Computed values

With DFT (PBEsol), we obtain for Ta_Mo in A15 Mo3Si (1 out of 24) a substitutional energy of -0.24 eV.
Calculations on O substituting for S in 2H-TaS2 (P63/mmc) (1 in 16) with DFT-LDA (remark: doubtful: it includes the strain energy of another functional's geometry) yield a substitutional energy of -1.93 eV.
Calculations on Cl substituting for S in MnS (Cmc21) (1 in 16) with optPBE-vdW (remark: doubtful: it includes the strain energy of another functional's geometry) yield a substitutional energy of 0.89 eV.
Calculations on Ti substituting for W (next to 6 V and 2 W) in V3W5 (Im-3m) (1 in 20) with r2SCAN+SOC yield a substitutional energy of 0.31 eV.